Formula & Case & Functional & Remark & Result \\
\hline
MFM capacitor at 0 V (ferroelectric: tetragonal P4mm BaTiO$_3$ (001), both electrodes: Rh (001)) & 16 cation planes thick, ending in TiO2 below and BaO above, fcc Rh strained to fit the film, abrupt single-domain model, polarized toward the top interface, reached by spontaneous reversal from the opposite polarity, at the interface that the polarization points away from & r²SCAN+rVV10 & not checked against measurements & areal density of O(film)–Rh(electrode) contacts 12.7 per nm²; shortest distance from a film oxygen atom to an electrode rhodium atom 2.04 Å; average O(film)–Rh(electrode) bond length 2.04 Å; areal density of Ti(film)–Rh(electrode) contacts 25.4 per nm²; shortest distance from a film titanium atom to an electrode rhodium atom 2.90 Å; average Ti(film)–Rh(electrode) bond length 2.90 Å \\
a shorted capacitor of tetragonal (P4mm) PbTiO3 (001) between Rh-ended RhAl(001) electrodes & 17 cation planes thick, ending in TiO2, CsCl-type RhAl strained to fit the film, abrupt single-domain model, at the interface that the polarization points toward & r²SCAN+rVV10 & not checked against measurements; the electrode is strained by up to 7.8% & areal density of O(film)–Rh(electrode) contacts 13.3 per nm²; shortest distance from a film oxygen atom to an electrode rhodium atom 2.16 Å; average O(film)–Rh(electrode) bond length 2.16 Å; areal density of Ti(film)–Rh(electrode) contacts 26.6 per nm²; shortest distance from a film titanium atom to an electrode rhodium atom 2.72 Å; average Ti(film)–Rh(electrode) bond length 2.72 Å \\
short-circuited Rh(111)/ZrO$_2$(111)/Rh(111) capacitor with the film in the ferroelectric Pca2_1 phase & 6 cation planes thick, fcc Rh strained to fit the film, abrupt single-domain model, polarization counted from cubic fluorite, at the interface that the polarization points toward & r²SCAN+rVV10 & not checked against measurements & areal density of O(film)–Rh(electrode) contacts 6.6 per nm²; shortest distance from a film oxygen atom to an electrode rhodium atom 2.01 Å; average O(film)–Rh(electrode) bond length 2.06 Å; areal density of Zr(film)–Rh(electrode) contacts 30.6 per nm²; shortest distance from a film zirconium atom to an electrode rhodium atom 2.87 Å; average Zr(film)–Rh(electrode) bond length 3.31 Å \\
a shorted capacitor of wurtzite ZnO (0001) between Rh(111) electrodes & 8 cation planes thick, fcc Rh strained to fit the film, abrupt single-domain model, at the interface that the polarization points away from & r²SCAN+rVV10 & not checked against measurements & areal density of O(film)–Rh(electrode) contacts 11.1 per nm²; shortest distance from a film oxygen atom to an electrode rhodium atom 2.15 Å; average O(film)–Rh(electrode) bond length 2.16 Å; areal density of Zn(film)–Rh(electrode) contacts 22.2 per nm²; shortest distance from a film zinc atom to an electrode rhodium atom 2.67 Å; average Zn(film)–Rh(electrode) bond length 3.06 Å \\